Relaxed structures from a DFT study of these cases:
- MoO2Cl2 adsorbed on a full inhibitor layer of (dimethylamino)trimethylsilane (bound by SiMe3(NMe2) → SiC4H12N* + CH3*; 1.1 per nm²) on bare WC(0001), ending in W
- the reaction MoO2Cl2 → MoO2Cl* + Cl* at a full inhibitor layer of (dimethylamino)trimethylsilane (bound by SiMe3(NMe2) → SiC4H12N* + CH3*; 1.1 per nm²) on bare WC(0001), ending in W

They can include metastable forms and reference structures, such as a clean host or a free molecule. Learned potentials proposed many of the starting structures, and made any amorphous part.

A slab (C41Cl2H15MoNO2SiW48), relaxed in r2SCAN+rVV10 with the first 36 atoms held:
111
Lattice="10.0706 0 0 -5.0353 8.7213 0 0 0 25" pbc="T T F"
W 0 0 6
W 5.035 0 6
W 2.518 1.454 6
W 7.553 1.454 6
W 0 2.907 6
W 5.035 2.907 6
W -2.518 4.361 6
W 2.518 4.361 6
W 0 5.814 6
W 5.035 5.814 6
W -2.518 7.268 6
W 2.518 7.268 6
C 1.679 0 7.416
C 6.714 0 7.416
C -0.839 1.454 7.416
C 4.196 1.454 7.416
C 1.679 2.907 7.416
C 6.714 2.907 7.416
C -0.839 4.361 7.416
C 4.196 4.361 7.416
C -3.357 5.814 7.416
C 1.679 5.814 7.416
C -0.839 7.268 7.416
C 4.196 7.268 7.416
W 0 0 8.833
W 5.035 0 8.833
W 2.518 1.454 8.833
W 7.553 1.454 8.833
W 0 2.907 8.833
W 5.035 2.907 8.833
W -2.518 4.361 8.833
W 2.518 4.361 8.833
W 0 5.814 8.833
W 5.035 5.814 8.833
W -2.518 7.268 8.833
W 2.518 7.268 8.833
C 1.68 0.002 10.255
C 6.712 0.002 10.253
C 4.194 1.456 10.258
C 9.23 1.451 10.252
C 1.681 2.908 10.264
C 6.708 2.91 10.256
C -0.84 4.361 10.255
C 4.197 4.359 10.261
C -3.357 5.813 10.257
C 1.682 5.812 10.255
C -0.841 7.269 10.252
C 4.199 7.266 10.252
W 5.03 0.005 11.666
W 2.516 1.456 11.677
W 7.547 1.455 11.662
W 0.001 2.907 11.661
W 5.03 2.908 11.682
W 2.527 4.358 11.682
W 7.549 4.363 11.671
W 0.003 5.821 11.663
W 5.039 5.811 11.67
W -2.521 7.27 11.668
W 2.523 7.267 11.66
W -5.03 8.716 11.665
C 1.69 0.007 13.112
C 6.709 0.002 13.093
C 9.219 1.426 13.069
C 4.173 1.451 13.12
C 1.679 2.893 13.143
C 6.686 2.905 13.113
C -0.817 4.378 13.075
C 4.211 4.373 13.13
C 1.681 5.824 13.092
C 6.705 5.814 13.115
C -0.836 7.257 13.086
C 4.211 7.262 13.091
W 7.56 1.457 14.447
W 7.555 4.346 14.443
W -2.477 7.256 14.443
W 2.542 7.276 14.435
W -0.013 8.707 14.45
W 10.063 0.004 14.451
W -0.091 2.85 14.477
W 5.012 2.913 14.522
W 2.504 4.422 14.477
W 0.022 5.786 14.468
W 5.037 5.859 14.536
W 2.522 1.417 14.563
O 0.822 4.336 15.798
C 1.684 8.708 16.047
H 4.473 2.196 16.494
Si 6.056 4.305 16.548
H 2.158 7.79 16.5
H 0.638 8.687 16.488
H 7.224 0.822 16.589
O 2.44 1.412 16.61
Mo 1.032 2.528 16.761
N 5.314 5.922 16.842
H -2.803 6.779 16.787
C 4.964 2.92 17.195
H -4.131 7.917 17.166
H -1.6 4.817 17.322
H 3.333 5.361 17.336
C -3.766 6.905 17.315
C 7.613 4.218 17.626
H 7.932 3.182 17.72
C 4.127 6.007 17.707
H 3.766 7.038 17.713
H 5.592 2.282 17.822
H 4.123 3.3 17.777
Cl -0.451 1.127 17.898
H -3.551 6.768 18.382
Cl 1.293 3.971 18.608
H 7.299 4.571 18.617
H 4.37 5.721 18.737

A slab (C41Cl2H15MoNO2SiW48), relaxed in r2SCAN+rVV10 with the first 36 atoms held:
111
Lattice="10.0706 0 0 -5.0353 8.7213 0 0 0 25" pbc="T T F"
W 0 0 6
W 5.035 0 6
W 2.518 1.454 6
W 7.553 1.454 6
W 0 2.907 6
W 5.035 2.907 6
W -2.518 4.361 6
W 2.518 4.361 6
W 0 5.814 6
W 5.035 5.814 6
W -2.518 7.268 6
W 2.518 7.268 6
C 1.679 0 7.416
C 6.714 0 7.416
C -0.839 1.454 7.416
C 4.196 1.454 7.416
C 1.679 2.907 7.416
C 6.714 2.907 7.416
C -0.839 4.361 7.416
C 4.196 4.361 7.416
C -3.357 5.814 7.416
C 1.679 5.814 7.416
C -0.839 7.268 7.416
C 4.196 7.268 7.416
W 0 0 8.833
W 5.035 0 8.833
W 2.518 1.454 8.833
W 7.553 1.454 8.833
W 0 2.907 8.833
W 5.035 2.907 8.833
W -2.518 4.361 8.833
W 2.518 4.361 8.833
W 0 5.814 8.833
W 5.035 5.814 8.833
W -2.518 7.268 8.833
W 2.518 7.268 8.833
C -0.841 4.363 10.249
C 1.683 5.812 10.249
C 1.678 0 10.257
C 6.714 0.003 10.254
C 4.196 1.455 10.258
C 9.23 1.451 10.256
C 1.682 2.907 10.257
C 6.709 2.906 10.257
C 4.198 4.36 10.26
C -3.357 5.814 10.256
C -0.842 7.269 10.25
C 4.201 7.266 10.256
W 5.034 0.002 11.666
W 2.518 1.454 11.674
W 7.551 1.456 11.671
W 0.003 2.907 11.659
W 5.031 2.906 11.682
W 2.526 4.358 11.672
W 7.547 4.365 11.665
W -0.002 5.82 11.655
W 5.037 5.811 11.675
W -2.523 7.269 11.67
W 2.524 7.266 11.66
W -5.032 8.716 11.674
C -0.836 4.389 13.047
C 1.675 0.005 13.117
C 6.713 0.004 13.096
C 4.178 1.448 13.107
C 9.239 1.436 13.117
C 1.689 2.902 13.124
C 6.683 2.901 13.117
C 4.195 4.379 13.143
C 1.685 5.816 13.082
C 6.706 5.81 13.12
C -0.836 7.254 13.095
C 4.209 7.265 13.097
W -0.043 2.905 14.436
W -2.482 4.329 14.445
W 0.009 5.794 14.448
W -2.485 7.259 14.45
W 2.531 7.26 14.43
W 2.541 1.416 14.536
W 7.542 1.475 14.463
W 5.003 2.898 14.521
W 2.487 4.435 14.469
W 5.056 5.849 14.54
W -0.011 8.702 14.45
W 5.017 8.673 14.547
C 1.69 8.706 16.057
O 9.895 0.175 16.55
H 4.371 2.209 16.463
Si 6.001 4.278 16.526
H 2.215 7.817 16.507
H 0.66 8.67 16.517
H 7.219 0.845 16.58
O 2.34 1.404 16.57
Mo 0.6 1.83 16.679
Cl 1.146 4.602 16.67
H -2.616 6.613 16.724
N 5.43 5.942 16.882
C 4.85 2.94 17.168
H -1.597 4.535 17.28
C -3.512 6.775 17.356
H -3.788 7.819 17.362
H 3.446 5.535 17.469
H 7.754 2.971 17.634
C 7.552 4.035 17.569
H 3.988 3.367 17.682
C 4.297 6.121 17.806
H 4.023 7.176 17.828
H 5.418 2.302 17.85
H -3.21 6.483 18.368
H 7.289 4.388 18.575
H 4.572 5.81 18.821
Cl -0.091 2.299 18.872

A slab (C41Cl2H15MoNO2SiW48), relaxed in r2SCAN+rVV10 with the first 36 atoms held:
111
Lattice="10.0706 0 0 -5.0353 8.7213 0 0 0 25" pbc="T T F"
W 0 0 6
W 5.035 0 6
W 2.518 1.454 6
W 7.553 1.454 6
W 0 2.907 6
W 5.035 2.907 6
W -2.518 4.361 6
W 2.518 4.361 6
W 0 5.814 6
W 5.035 5.814 6
W -2.518 7.268 6
W 2.518 7.268 6
C 1.679 0 7.416
C 6.714 0 7.416
C -0.839 1.454 7.416
C 4.196 1.454 7.416
C 1.679 2.907 7.416
C 6.714 2.907 7.416
C -0.839 4.361 7.416
C 4.196 4.361 7.416
C -3.357 5.814 7.416
C 1.679 5.814 7.416
C -0.839 7.268 7.416
C 4.196 7.268 7.416
W 0 0 8.833
W 5.035 0 8.833
W 2.518 1.454 8.833
W 7.553 1.454 8.833
W 0 2.907 8.833
W 5.035 2.907 8.833
W -2.518 4.361 8.833
W 2.518 4.361 8.833
W 0 5.814 8.833
W 5.035 5.814 8.833
W -2.518 7.268 8.833
W 2.518 7.268 8.833
C 1.681 0 10.254
C 6.713 0.003 10.253
C 4.195 1.457 10.257
C 9.229 1.452 10.252
C 1.681 2.908 10.263
C 6.708 2.912 10.258
C -0.842 4.362 10.257
C 4.197 4.359 10.261
C 1.681 5.812 10.254
C 6.714 5.811 10.259
C -0.841 7.269 10.252
C 4.199 7.265 10.252
W 5.031 0.006 11.664
W 2.516 1.455 11.674
W 7.548 1.458 11.663
W -0.001 2.907 11.662
W 5.032 2.91 11.684
W 2.526 4.359 11.681
W 7.55 4.363 11.677
W 0.001 5.82 11.664
W 5.04 5.809 11.67
W -2.519 7.268 11.669
W 2.523 7.267 11.658
W -5.03 8.716 11.662
C 1.691 0.007 13.108
C 6.71 0.005 13.092
C 4.172 1.449 13.115
C 9.219 1.425 13.067
C 1.678 2.892 13.138
C 6.695 2.914 13.124
C -0.823 4.377 13.093
C 4.206 4.375 13.13
C 1.681 5.824 13.089
C 6.712 5.808 13.124
C -0.834 7.26 13.085
C 4.208 7.263 13.084
W 7.562 1.452 14.448
W -2.479 7.263 14.441
W 2.539 7.279 14.433
W -0.013 8.711 14.447
W 5.029 8.719 14.441
W -0.069 2.838 14.472
W 5.006 2.91 14.513
W -2.51 4.353 14.493
W 2.495 4.416 14.478
W 0.038 5.802 14.463
W 5.03 5.865 14.527
W 2.522 1.418 14.563
O 0.792 4.333 15.794
C 1.683 8.71 16.045
Si 5.967 4.329 16.512
H -1.501 4.434 16.518
H 2.154 7.794 16.501
H 0.639 8.692 16.489
H 7.227 0.83 16.578
O 2.424 1.417 16.612
H 4.517 2.179 16.562
Mo 1.011 2.518 16.769
H -2.865 6.854 16.804
N 5.276 5.945 16.859
C -2.355 4.269 17.214
H -4.225 7.952 17.171
C 4.975 2.926 17.258
H 3.292 5.368 17.326
C -3.831 6.951 17.33
H 7.889 3.293 17.665
C 4.074 6.024 17.704
H 3.705 7.051 17.699
H 4.12 3.284 17.834
H 5.641 2.335 17.892
Cl -0.489 1.223 18.006
H -2.22 5.057 17.958
H -3.624 6.828 18.401
Cl 1.324 3.988 18.595
H 4.304 5.744 18.739

A slab (C41Cl2H15MoNO2SiW48), relaxed in r2SCAN+rVV10 with the first 36 atoms held:
111
Lattice="10.0706 0 0 -5.0353 8.7213 0 0 0 25" pbc="T T F"
W 0 0 6
W 5.035 0 6
W 2.518 1.454 6
W 7.553 1.454 6
W 0 2.907 6
W 5.035 2.907 6
W -2.518 4.361 6
W 2.518 4.361 6
W 0 5.814 6
W 5.035 5.814 6
W -2.518 7.268 6
W 2.518 7.268 6
C 1.679 0 7.416
C 6.714 0 7.416
C -0.839 1.454 7.416
C 4.196 1.454 7.416
C 1.679 2.907 7.416
C 6.714 2.907 7.416
C -0.839 4.361 7.416
C 4.196 4.361 7.416
C -3.357 5.814 7.416
C 1.679 5.814 7.416
C -0.839 7.268 7.416
C 4.196 7.268 7.416
W 0 0 8.833
W 5.035 0 8.833
W 2.518 1.454 8.833
W 7.553 1.454 8.833
W 0 2.907 8.833
W 5.035 2.907 8.833
W -2.518 4.361 8.833
W 2.518 4.361 8.833
W 0 5.814 8.833
W 5.035 5.814 8.833
W -2.518 7.268 8.833
W 2.518 7.268 8.833
C 1.682 0.001 10.25
C 9.229 1.453 10.247
C 4.196 7.265 10.25
C 6.713 -0.001 10.253
C 4.196 1.456 10.255
C 1.681 2.91 10.257
C 6.71 2.909 10.254
C -0.838 4.364 10.251
C 4.197 4.361 10.259
C -3.356 5.812 10.255
C 1.68 5.811 10.253
C -0.839 7.269 10.251
W 5.031 0.005 11.667
W 2.519 1.46 11.67
W 7.547 1.453 11.663
W 0.001 2.909 11.659
W 5.031 2.909 11.682
W -2.517 4.362 11.67
W 2.522 4.361 11.683
W 0.005 5.817 11.67
W 5.037 5.811 11.669
W -2.519 7.268 11.664
W 2.517 7.26 11.665
W 5.037 8.716 11.657
C 1.686 0.01 13.086
C 9.217 1.427 13.06
C 4.179 1.46 13.108
C 1.685 2.909 13.132
C 6.692 2.906 13.114
C -0.801 4.387 13.072
C 4.2 4.379 13.137
C 1.669 5.8 13.113
C 6.705 5.814 13.116
C -0.835 7.254 13.099
C 4.202 7.259 13.089
C 1.676 8.715 13.098
W 5.017 0.002 14.444
W 10.049 0.015 14.42
W -0.049 2.873 14.447
W -2.494 4.336 14.441
W -2.5 7.296 14.441
W 2.537 7.257 14.443
W 2.516 1.409 14.537
W 7.565 1.445 14.459
W 5.04 2.915 14.523
W 2.534 4.384 14.54
W -0.036 5.811 14.533
W 5.053 5.872 14.519
C 1.678 8.706 16.054
H 4.363 2.279 16.443
O 2.46 4.238 16.531
H 2.141 7.789 16.515
H 0.64 8.69 16.506
H 7.23 0.828 16.582
O 2.378 1.442 16.564
Mo 1.263 2.882 16.649
Si 6.079 4.368 16.58
H -2.706 6.837 16.612
N 5.368 6.04 16.795
Cl 0.054 5.813 16.976
H -4.021 8.047 16.965
C 4.941 2.957 17.121
C -3.666 7.027 17.146
H 3.403 5.658 17.498
H 5.561 2.283 17.714
H 4.149 3.38 17.739
H 3.987 7.324 17.718
C 4.263 6.265 17.75
H 7.761 3.246 17.999
C 7.325 4.242 17.979
H -1.936 4.962 17.966
H -3.387 6.956 18.205
Cl -0.1 2.124 18.376
H 4.593 6.038 18.771
H 6.73 4.376 18.892
